{"compound": "bare (111)-oriented Ir", "system": "gain peak (mostly the antisymmetric deformation of CH3 bonded to C) in the infrared difference spectrum (after less before, reacting groups only, field normal to the surface, 20 cm-1 line width) of the step ZnEt2 → ZnEt* + Et*, cell area 1.0 nm²", "method": "r2SCAN+rVV10", "remark": "such values missed their lab check in r2SCAN+rVV10; noisy force constants; the product may have lower forms", "harmonic normal-mode frequency [cm⁻¹]": 1438}
{"compound": "α-cristobalite SiO2(101) surface with 4.9 single silanol groups per nm²", "system": "band of the skeletal bend at CH bonded to two C and Hf (the lower in wavenumber of 2 such; 2 modes per cell) at the reacting site after the step O-Hf(C5H5)(NMe2)(OH)* + H2O → O-Hf(C5H5)(OH)2* + HNMe2 (earlier: HfCp(NMe2)3 binds at O-H and loses NMe2 as HNMe2, then H2O replaces the grafted group's NMe2 with OH, releasing HNMe2), cell area 1.6 nm²", "method": "DFT-PBEsol", "remark": "such values missed their lab check in r2SCAN+rVV10; the product may have lower forms", "intensity-weighted centroid of the harmonic frequencies [cm⁻¹]": 613}
{"compound": "polar orthorhombic hafnium oxide", "space_group": "Pca21", "system": "nearest-neighbor C_O–C_O pair, charge -2, at a 3-fold site of O and a 4-fold site of O, C1 symmetry, local vibrational mode: the highest of 2, mainly a stretch of C-C", "method": "HSE06 at r2SCAN's lattice", "remark": "its lab check passed, but had no case like this", "mode frequency (harmonic) [cm⁻¹]": 1014}
{"compound": "3C-silicon carbide", "space_group": "F-43m", "system": "nearest-neighbor V_C–H_i pair, 3C polytype, charge +1, Cs but nearly C2v symmetry, local vibrational mode: the 2nd highest of 2, a bend or wag of H across its bonds to Si and Si", "method": "DFT-r2SCAN", "remark": "may lie within the host's longitudinal optical band", "mode frequency (harmonic) [cm⁻¹]": 991, "harmonic wavenumber for a supercell of 90 lattice sites with single-k-point sampling [cm⁻¹]": 1024}
{"compound": "baddeleyite (zirconia)", "system": "nearest-neighbor C_O–Si_Zr pair, charge -2, at a 4-fold site of O, C1 symmetry, local vibrational mode: the 2nd highest of 2", "method": "HSE06 at r2SCAN's lattice", "remark": "its lab check passed, but had no case like this; the structure may be metastable in r2SCAN; may lie within the host's longitudinal optical band", "mode frequency (harmonic) [cm⁻¹]": 855}
{"compound": "zinc-blende ZnS(110) with 1 ML of H2S (one per surface Zn), one-third dissociated into SH and H", "system": "gain peak (mostly the less bonded S-H stretch of hydrogen-bonded SH2 bonded to Zn; the lower in wavenumber of 2 such) in the infrared difference spectrum (after less before, reacting groups only, field normal to the surface, 20 cm-1 line width) of the step S-H* + SiMe3(NMe2) → S-SiMe3* + HNMe2, cell area 1.2 nm²", "method": "r2SCAN+rVV10", "remark": "the product may have lower forms", "harmonic normal-mode frequency [cm⁻¹]": 2376}
{"compound": "Si(111) with each topmost Si atom capped by a single OH group", "system": "band of the Hf-Cl stretch of Cl bonded to Hf (mixed with the motion of the slab's own bonds; 2 modes per cell) at the reacting site after the step O-H* + HfCl4 → O-HfCl3* + HCl, cell area 1.2 nm²", "method": "DFT-PBEsol", "remark": "an idealized termination; the product may have lower forms; less sure, as it couples to atoms that were held", "intensity-weighted centroid of the harmonic frequencies [cm⁻¹]": 349}
{"compound": "NH2/NH-terminated β-Si3N4(0001) (6.0 NH2 nm⁻², 6.0 NH nm⁻²)", "system": "band of the Si-N stretch of NH2 bonded to Si (mixed with the motion of the slab's own bonds; one mode per cell) at the reacting site after the step N-HfCl2(NH2)* + NH3 → N-HfCl(NH2)2* + HCl (earlier: HfCl4 binds at N-H and loses Cl as HCl, then NH3 replaces the grafted group's Cl with NH2, releasing HCl), cell area 1.5 nm²", "method": "DFT-PBEsol", "remark": "such values missed their lab check in r2SCAN+rVV10; the product may have lower forms; less sure, as it couples to atoms that were held", "harmonic normal-mode frequency [cm⁻¹]": 811}
{"compound": "amorphous Si2N2O surface terminated with 1.7 NH2, 3.4 OH and 3.4 NH groups per nm²", "system": "band of the bend of OH bonded to Si (mixed with the rock of NH2 bonded to Si; antisymmetric Si-N stretch of NH bonded to two Si; the 3rd highest in wavenumber of 3 such; one mode per cell), cell area 1.2 nm²", "method": "DFT-PBEsol", "remark": "such values missed their lab check in r2SCAN+rVV10; one small patch, and a learned potential made the glass", "harmonic normal-mode frequency [cm⁻¹]": 829}
{"compound": "bare (0001) surface of α-Al2O3", "system": "band of the antisymmetric Si-C stretch of CH3 bonded to Si (mixed with the rock of CH3 bonded to Si; 2 modes per cell) at the reacting site after the step SiMe3(NMe2) → SiMe3* + NMe2*, cell area 1.4 nm²", "method": "r2SCAN+rVV10", "remark": "such values missed their lab check in r2SCAN+rVV10; other bonds also changed, which the equation doesn't show; the product may have lower forms", "intensity-weighted centroid of the harmonic frequencies [cm⁻¹]": 683}
{"compound": "amorphous InGaZnO4 with 6.9 OH/nm²", "system": "band of the scissor of SiH2 bonded to two O (one mode per cell) at the reacting site after the step O-SiH2(NHtBu)* + H2O → O-SiH2(OH)* + tBuNH2 (earlier: SiH2(NHtBu)2 binds at O-H and loses NHtBu as tBuNH2), cell area 1.2 nm²", "method": "DFT-PBEsol", "remark": "such values missed their lab check in r2SCAN+rVV10; one small patch, and a learned potential made the glass; the product may have lower forms", "harmonic normal-mode frequency [cm⁻¹]": 917}
{"compound": "bare Cu(111)", "system": "band of the antisymmetric Mo-O stretch of O bonded to Cu and Mo (one mode per cell) at the reacting site after the step MoO2Cl2 → MoO2Cl* + Cl*, 0.9 nm² cell", "method": "DFT-PBEsol", "remark": "such values missed their lab check in r2SCAN+rVV10; the product may have lower forms", "harmonic normal-mode frequency [cm⁻¹]": 836}
{"compound": "2H-molybdenum disulfide", "system": "nearest-neighbor N_S–Ta_Mo pair, 2H polytype, at the measured lattice, charge -1, Cs symmetry, local vibrational mode: the highest of 3, mainly a stretch of Ta-N", "method": "RPBE", "mode frequency (harmonic) [cm⁻¹]": 586}
{"compound": "clean Si0.25Ge0.75(001)-2×1", "system": "band of the Si-Si stretch of SiH bonded to two Cl and Si (mixed with the symmetric Si-Cl stretch of Cl bonded to Si; motion of the slab's own bonds; one mode per cell) at the reacting site after the step SiH2Cl2(g) → SiHCl2* + H* (at the two atoms of one dimer (bare Si and bare Si)), cell area 2.5 nm²", "method": "r2SCAN+rVV10", "remark": "the product may have lower forms", "harmonic normal-mode frequency [cm⁻¹]": 448}
{"compound": "2H-tungsten diselenide", "system": "nearest-neighbor N_Se–Re_W pair, 2H polytype, at the measured lattice, charge 0, Cs symmetry, local vibrational mode: the 2nd highest of 4", "method": "RPBE", "mode frequency (harmonic) [cm⁻¹]": 553}
{"compound": "cuprite cuprous oxide", "system": "nearest-neighbor N_O–V_O pair, charge -1, Cs but nearly C3v symmetry, local vibrational mode: the 2nd highest of 3", "method": "RPBE at r2SCAN's lattice", "remark": "its lab check passed, but had no case like this; the structure may be metastable in r2SCAN", "mode frequency (harmonic) [cm⁻¹]": 695}
{"compound": "bare (111)-oriented Al", "system": "band of the antisymmetric N-C stretch of CH3 bonded to N (mixed with the rock of CH3 bonded to N; the higher in wavenumber of 2 such; one mode per cell) at the reacting site after the step SiMe3* → SiMe2* + Me* (earlier: SiMe3(NMe2) dissociates at its bond to NMe2), cell area 1.1 nm²", "method": "r2SCAN+rVV10", "remark": "such values missed their lab check in r2SCAN+rVV10; the product may have lower forms", "harmonic normal-mode frequency [cm⁻¹]": 1109}
{"compound": "A-type lanthanum oxide", "system": "nearest-neighbor Al_La–Hf_La pair, charge -1, C1 symmetry, local vibrational mode: the highest of 4 found about its light atoms, mainly a stretch of O-Al", "method": "HSE06 at r2SCAN's lattice", "remark": "its lab check passed, but had no case like this", "mode frequency (harmonic) [cm⁻¹]": 731}
{"compound": "zincblende gallium phosphide", "space_group": "F-43m", "system": "nearest-neighbor Si_Ga–Si_Ga pair, charge 0, Cs symmetry, local vibrational mode: the highest of 6, shared by the defect's Si and Si", "method": "PBEsol at r2SCAN's lattice", "remark": "the structure may be metastable in r2SCAN", "harmonic wavenumber for a supercell of 64 lattice sites with single-k-point sampling [cm⁻¹]": 500}
{"compound": "TiN(100), clean surface", "system": "band of the antisymmetric deformation of CH3 bonded to Si (6 modes per cell) at the reacting site after the step SiMe3Cl → SiMe3* + Cl*, cell area 1.2 nm²", "method": "r2SCAN+rVV10", "remark": "such values missed their lab check in r2SCAN+rVV10; the product may have lower forms", "intensity-weighted centroid of the harmonic frequencies [cm⁻¹]": 1438, "harmonic band position after H → D exchange [cm⁻¹]": 1039}
{"compound": "wurtzite AlN", "space_group": "P63mc", "system": "B on Al's site next to Hf on Al's site, charge +1, C1 symmetry, local vibrational mode: the highest of 2, mainly a stretch of N-B, in a phonon gap", "method": "DFT-r2SCAN", "remark": "its lab check passed, but had no case like this", "mode frequency (harmonic) [cm⁻¹]": 604}
{"compound": "bare (111)-oriented Rh", "system": "band of the Al-Cl stretch of Cl bonded to Al (one mode per cell) at the reacting site after the step AlCl3 → AlCl2* + Cl*, cell area 1.0 nm²", "method": "DFT-PBEsol", "remark": "such values missed their lab check in r2SCAN+rVV10; the product may have lower forms", "harmonic normal-mode frequency [cm⁻¹]": 546}
{"compound": "β-gallium oxide", "system": "nearest-neighbor C_O–Si_Ga pair, charge -1, at a 4-fold site of O and a 4-fold site of Ga, Cs symmetry, local vibrational mode: the 2nd highest of 2", "method": "HSE06 at r2SCAN's lattice", "remark": "its lab check passed, but had no case like this; may lie within the host's longitudinal optical band", "mode frequency (harmonic) [cm⁻¹]": 821}
{"compound": "diamond-cubic Ge", "space_group": "Fd-3m", "system": "Al on Ge's site, at the measured lattice, charge -1, Td symmetry, local vibrational mode: the only one, 3-fold degenerate", "method": "DFT-r2SCAN", "mode frequency (harmonic) [cm⁻¹]": 378, "harmonic wavenumber for a supercell of 64 lattice sites with single-k-point sampling [cm⁻¹]": 384}
{"compound": "zinc-blende SiGe", "space_group": "F-43m", "system": "C on Si's site next to interstitial H, an ordered alloy, charge 0, C3v symmetry, local vibrational mode: the 3rd highest of 4, 2-fold degenerate", "method": "DFT-r2SCAN", "mode frequency (harmonic) [cm⁻¹]": 552, "harmonic wavenumber for a supercell of 64 lattice sites with single-k-point sampling [cm⁻¹]": 564, "harmonic frequency with the defect's H replaced by D [cm⁻¹]": 525, "harmonic vibrational wavenumber after ¹²C → ¹³C isotopic substitution of the defect's C [cm⁻¹]": 533}